Simulation summary

1. c-In2O3, Hg_In, charge 0, spin 1/2, on the In site with 6 O at a mean 2.19 Å, about C2 symmetry, nucleus: In with 6 O at 2.16 to 2.19 Å, 2.19 Å from the atom with the most spin, mean of 2 alike: PBEsol on HSE06 geometries indium-115 quadrupole coupling constant eQV_zz/h 153 MHz, spin density integrated over the atom's Voronoi cell 0.001 electrons
2. aqueous-phase reaction of HF plus H3O⁺ with the zirconium silicate model cluster Zr(OH)3–OSi(OH)3 that breaks the Zr–O bond, 3 further explicit waters, etchant at 1 mol/L, its parts already together, a path on which the metal first binds the new group: LC-ωPBE-D3(BJ)/SMD//B3LYP-D4 (remark: this method missed its lab check; the change with temperature is unreliable; the metal has fewer neighbors than in many solids, so may react far more easily than its film; the metal may hold too few waters; ωB97M-V's barriers on metals are below measured ones; forms with a further bridge, which can be much lower, were left out) log10(k_Eyring/s⁻¹) per bond at 80 °C with 1 mol/L pre-associated etchant 4.0
3. Pt_3 cluster on β-Si3N4(10-10) with 4.5 NH2 and 4.5 NH groups per nm², unreacted with the surface: rev-vdW-DF2 (remark: the same calculation in r2SCAN+rVV10 missed its lab check; may include a change of the surface itself) total energy difference, heaped or upright configuration minus flat-lying configuration 0.29 eV
4. amorphous In-Ga oxide (In:Ga = 2:1), O atom (bonded to 2 In and 2 Ga; 3.43 Å from the defect) at interstitial H (charge +1; as a hydroxyl; nearest metals Ga at 2.6 Å, In at 2.7 Å, In at 2.8 Å, In at 2.8 Å and Ga at 3.1 Å): DFT (r2SCAN) (remark: not checked against measurements; a learned potential made the glass; without the cell's charged background, about 0.2 eV higher per unit of positive charge; with the core hole its sign may differ) initial-state O 1s core-level binding energy shift relative to the O average in the defect-free film 0.48 eV, defect-induced initial-state shift in the O 1s binding energy of the same atom 0.29 eV
5. Se-site-doped 2H-WSe2 (P63/mmc) with an atomic ratio C/(Se + C) of 2.08% (6.7×10²⁰ cm⁻³), bulk layered crystal, periodic array of neutral dopants, at the undoped r2SCAN+rVV10 lattice: r²SCAN+rVV10 (remark: not checked against measurements) mean normal strain (εxx + εyy + εzz)/3 on freeing the cell -0.099 %, fractional change in the c lattice constant if the supercell were relaxed -0.136 %, relative change in lattice parameter perpendicular to c at zero stress -0.081 %, lattice strain Δa/a0 normalised by the number of dopant atoms per unit volume -1.48 Å3, calculated band gap change due to dopant-induced lattice strain alone -0.006 eV
6. bare Pt(111) substrate, ordered monolayer of the carboxylic acid C12H25NO2 (R-COOH → RCOO* + ½ H2, R = 11-aminoundecyl), 5 molecules per nm², 1 per cell: BEEF-vdW on rev-vdW-DF2 geometries (remark: not checked against measurements) grafting energy per molecule from the vapour onto the ungrafted surface (favourable when negative) -0.58 eV, work function of the surface without the monolayer 5.92 eV
7. θ-Al2O3, Si_Al, on the Al site with 4 O neighbours at a mean 1.77 Å, net spin 0 μB at charge +1 and 1 μB at charge 0: DD-r²SCAN (remark: one charge is never the lowest (negative U); from an extrapolated curve; such barriers missed their lab check, and real ones can be far lower) height of the crossing point above the initial-state minimum in the configuration coordinate diagram, electron capture at q = +1 0.23 eV, non-radiative electron-capture barrier by Marcus theory, starting from charge state +1 0.24 eV, nonradiative hole capture barrier in the Marcus approximation, charge state 0 before capture 2.03 eV
8. amorphous In-Zn oxide (In:Zn = 1:2), O atom (bonded to 2 In and 2 Zn; 2.72 Å from the defect) at interstitial H (charge +1; as a hydroxyl; nearest metals Zn at 2.5 Å, In at 2.6 Å, Zn at 2.6 Å, Zn at 2.6 Å and In at 3.0 Å): LAK on r²SCAN geometries (remark: such values missed their lab check; a learned potential made the glass; includes a lasting rearrangement of the glass) oxygen-17 quadrupolar coupling C_Q -1.83 MHz